Calculated properties

We ran HSE06 on tetragonal VPd2Pt (space group No. 123) and found that its wavenumber of the lowest-lying optical phonon at the Brillouin zone centre (negative if imaginary) is 122.0 cm⁻¹.
We ran r2SCAN+D3(BJ) on orthorhombic InSBr (indium sulfide bromide) (space group No. 31) and found that its calculated direct gap Eg,dir is 2.033 eV.
We ran RPA@PBEsol on hexagonal Fe5Co (space group No. 189) (remark: doubtful: it includes the strain energy of another functional's geometry) and found that its ΔEf is 0.2 eV/atom.
When tetragonal IrNi2ZnB (space group No. 123) is calculated with HSEsol (remark: without LO-TO splitting), the highest Γ-point phonon frequency is 749 cm⁻¹.
We ran PBEsol on tetragonal K2NaLiTe2 (space group No. 115) and found that its wavenumber of the lowest-lying optical phonon at the Brillouin zone centre (negative if imaginary) is 56.00 cm⁻¹, its mean clamped-ion dielectric constant is 4.468, its long-wavelength refractive index n∞ averaged over polarisation directions is 2.114 and its birefringence Δn (ne − no) is -0.045.
When Ba2Cu2In (space group Immm) is calculated with HSE06, the V/N is 31 Å³ per atom.
When tetragonal In (indium) (space group No. 139) (+2% [001] uniaxial strain, lateral dimensions fixed) is calculated with PBEsol+D3(BJ), the in-plane ρλ product is 7.363 10⁻¹⁶ Ω m² and the (ρλ)_c is 6.698 10⁻¹⁶ Ω m².
We ran r2SCAN on tetragonal Hf4IrAu (space group No. 123) and found that its cell parameter a is 3.244 Å, its length of lattice vector c is 11.14 Å, its D_calc is 15.62 g/cm3, its mean nearest-neighbour distance is 2.896 Å and its mean nearest-neighbour (NN) distance of gold for a coordination number of 12 is 3.057 Å.
We ran PBEsol on orthorhombic In5AlAs6 (space group No. 25) (remark: without LO-TO splitting) and found that its highest Γ-point phonon frequency is 334 cm⁻¹.
We ran HSEsol on ceria (CeO2) (space group Fm-3m) and found that its calculated band gap is 3.6 eV. As measured, CeO2 (Fm-3m) has a band gap of 3.2 eV (cubic).
When Cd2Ni3Si (space group R-3m) is calculated with PBEsol, the bulk modulus is 158 GPa.
When trigonal TaMo3Se7Te (space group No. 156) (at a pressure of 4.5 GPa) is calculated with r2SCAN+D3(BJ), the wavenumber of the lowest-lying optical phonon at the Brillouin zone centre (negative if imaginary) is 23.20 cm⁻¹.